Computed values

hydrogen-terminated germanium (100)-(2×1) with one hydrogen atom at each end of every dimer, band of the rock of CH3 bonded to N (mixed with the antisymmetric N-C stretch of CH3 bonded to N; the 3rd highest in wavenumber of 3 such; one mode per cell) at the reacting site after the step Ge-H* + SiMe3(NMe2) → Ge-NMe2* + SiHMe3, 1.3 nm² cell; r²SCAN+rVV10 (remark: the product may have lower forms); share of the named motion in the band: 65 %
amorphous In-Ga-Zn oxide (In:Ga:Zn = 2:1:3), Ga atom (bonded to 4 O; 2.90 Å from the defect) at an O vacancy (charge +2; the missing O was bonded to 2 In and 1 Zn; nearest metals In at 2.3 Å, In at 2.5 Å, Zn at 2.8 Å, Ga at 2.9 Å and Ga at 3.0 Å); LAK on r²SCAN geometries (remark: such values missed their lab check; a learned potential made the glass); quadrupole coupling C_Q of ⁷¹Ga: 12.4 MHz
elementary step IrH(PF<sub>3</sub>)<sub>4</sub>* → IrH(PF<sub>3</sub>)<sub>3</sub>* + PF<sub>3</sub>* on Ir(111) at an P precoverage of 5.0 nm⁻², 1.61 nm² cell; r²SCAN+rVV10//rev-vdW-DF2 (remark: this method puts whole depositions too far uphill; the surface itself rearranges; the layer rearranges into a higher form than its reference, and a lower one may exist); reaction energy (each species adsorbed separately): -1.50 eV
amorphous In-Ga-Zn oxide (In:Ga:Zn = 1:3:6), O atom (bonded to 1 In, 1 Ga and 1 Zn; 1.51 Å from the defect) at interstitial H (charge +1; as a hydroxyl; nearest metals Ga at 2.4 Å, Ga at 2.5 Å, Zn at 2.6 Å, Zn at 2.7 Å and Ga at 2.9 Å); LAK on r²SCAN geometries (remark: such values missed their lab check; a learned potential made the glass); quadrupole coupling C_Q of ¹⁷O: 3.69 MHz
the reaction cyclo[C(CH2CH3)CH2CH2CH2CH]* → cyclo[C(CH2CH3)CH2CH2CHCH]* + H* on Al/Ru-terminated RuAl(110); optB88-vdW//rev-vdW-DF2 (remark: the same calculation in rev-vdW-DF2 missed its lab check); activation barrier from the adsorbed reactant: 0.42 eV; energy of the transition state relative to the gas-phase reactant: -0.97 eV
amorphous In-Zn oxide (In:Zn = 1:3), O atom (bonded to 1 In and 3 Zn; 3.69 Å from the defect) at interstitial H (charge -1; as a hydroxyl; nearest metals Zn at 2.2 Å, Zn at 2.4 Å, Zn at 2.5 Å, Zn at 2.5 Å and Zn at 2.6 Å); r2SCAN (remark: not checked against measurements; a learned potential made the glass; it may ionize in a larger cell; metals trap two of the electrons, and in HSE06 such forms are almost never as stable as charge +1; without the cell's charged background, about 0.2 eV higher per unit of positive charge; with the core hole its sign may differ); initial-state O 1s binding-energy shift (relative to its element's mean in the defect-free film): 0.49 eV; initial-state O 1s binding-energy shift (relative to the same atom without the defect): -0.01 eV
individual O atom on a defect-free, free-standing trigonal prismatic (1H) WSe<sub>2</sub> monolayer; RPBE-D3(0) on r²SCAN+rVV10 geometries (remark: barely checked against measurements; a lower site may be missing); binding energy (at its deepest site, against the free atom, positive if bound): 2.65 eV; energy relative to ½ O2 (at its deepest site): 0.24 eV
freestanding ZrO<sub>2</sub> membrane with (001) faces and 6 cation layers, derived from the monoclinic P21/c polymorph, 2×1 cell, bare, doped with 2 Sm for Zr and 1 O vacancy per 54 Å² cell, dopants in the second cation layer; PBEsol on r²SCAN+rVV10 geometries (remark: not checked against measurements; includes a lasting rearrangement of the host); solution energy (taking up bixbyite Sm2O3 and giving off monoclinic ZrO2): -0.217 eV per Sm; change on doping in the vacuum-level step (face near the dopants minus far face): -0.47 eV
Hf<sub>2</sub>Si<sub>2</sub>O<sub>5</sub>N<sub>2</sub> glass, one H2O molecule; transition-state theory on rev-vdW-DF2 on r²SCAN+rVV10 geometries (remark: not checked against measurements; a learned potential made the glass; for the intact gas, which may also react with the glass; may be too low, as a cell with no path isn't counted; uncertain by an order of magnitude or more; a real film may be far more permeable; in some cells the gas reacts beyond the saddle, or a lower path may be missing); log10 of the permeability in mol/(m s Pa) (dilute gas, 200 °C, median over 4 cells): -37.1; log10 of the permeability in mol/(m s Pa) (dilute gas, 400 °C, median over 4 cells): -30.9; log10 of the permeability in mol/(m s Pa) (dilute gas, 900 °C, median over 4 cells): -24.6
a-InGaZnO (In:Ga:Zn = 1:1:2), Zn atom (bonded to 4 O at 1.87 to 2.09 Å), defect-free, quenched sample 7; HSE06 on r²SCAN geometries (remark: such values missed their lab check; a learned potential made the glass); quadrupole coupling C_Q of ⁶⁷Zn: -23.1 MHz
amorphous InGaZnO<sub>4</sub> surface model (OH coverage = 6.9 nm⁻²), band of the rock of SiH2 bonded to two O (mixed with the skeletal bend at SiH2 bonded to two O; one mode per cell) at the reacting site after the step O-H* + O-SiH3* → (O)2SiH2* + H2 (earlier: SiH3(NiPr2) binds at O-H and loses NiPr2 as HNiPr2), 1.2 nm² cell; PBEsol (remark: such values missed their lab check in r2SCAN+rVV10; one small patch, and a learned potential made the glass; the product may have lower forms); harmonic wavenumber: 661 cm-1
Nb diffusion along the Σ17 (530)[001] symmetric tilt grain boundary in bcc Mo; RPBE (remark: the same calculation in r2SCAN missed its lab check); migration barrier of the pair of substitutional Nb and a vacancy on Mo sites (along [001]): 1.90 eV; migration barrier of the pair of substitutional Nb and a vacancy on Mo sites (along [3-50]): 1.90 eV; migration barrier of the Nb interstitial or interstitialcy (along [001]): 1.40 eV
hydroxylated wurtzite ZnO(0001) surface with 5.6 OH per nm² in bridge sites, surface O atom (bonded to 3 Zn, and to Zn of the adsorbate; level with the adsorbate-free surface's top heavy atom) beside the adsorbed product of the step O-H* + ZnMe2 → O-ZnMe* + CH4, coverage 0.92 per nm²; r²SCAN+rVV10 (remark: the slab has an unscreened polarization field; the product may have lower forms); shortest bond length O-Zn: 2.04 Å; longest bond length O-Zn: 2.19 Å; bond length O-Zn (to the adsorbate): 1.85 Å
rock-salt MgO, point defect O<sub>i</sub>, charge 0, D3d symmetry, local vibrational mode: the only one, mainly a stretch of O-O; RPBE at r²SCAN's lattice (remark: its lab check passed, but had no case like this); harmonic wavenumber: 1082 cm-1
Rh_i in amorphous LaAlO<sub>3</sub>, charge +1, mean over cells; HSE06 on r²SCAN geometries (remark: not checked against measurements; a learned potential made the glass); barrier to migrate 10 Å from its lowest site: 2.86 eV
ordered Hf<sub>0.5</sub>Zr<sub>0.5</sub>O<sub>2</sub> (Pc), Al<sub>Zr</sub>-W<sub>Hf</sub> pair, polar orthorhombic phase, Hf and Zr in alternate (001) planes, charge -2, spin 3/2, about C1 symmetry, nucleus: O with 1 Al at 1.87 Å, 1 W at 2.09 Å and 1 Zr at 2.15 Å, 2.09 Å from the atom with the most spin; r²SCAN on HSE06 geometries; quadrupole coupling eQVzz/h of ¹⁷O: 3.18 MHz; net spin on the atom (in its Voronoi cell): 0.125 electrons